formula & symmetry & system & method & result \\
\hline
Ba3GeCl2 & Immm & - & HSE06 & calculated band gap 0.00 eV \\
LiSO3F & C2/m & - & r²SCAN+rVV10 & magnetic moment 0.00 μ_B/atom \\
Tl4CaCl6 & R-3c & - & r²SCAN+rVV10 & elastic shear modulus 10 GPa; elastic modulus (E) 26 GPa \\
Ti8Hg4CN3 & P-3m1 & neutral N vacancy & r²SCAN & change in total cell magnetization due to one vacancy 0.00 μ_B \\
In7Te10 & R32 & (02-21) surface & r²SCAN & specific surface energy 0.29 J/m² \\
η-Mn3N2 & I4/mmm & - & r²SCAN+U & elastic shear modulus 81 GPa; elastic modulus (E) 201 GPa \\
SnNb2O6 & C2/c & - & an optimally tuned hybrid (PBE-based, with a spin-orbit correction) & calculated smallest vertical gap minus fundamental gap at the optimally tuned hybrid level 0.14 eV \\
PtGeSb & Pbca & - & r²SCAN & bulk modulus B0 124 GPa \\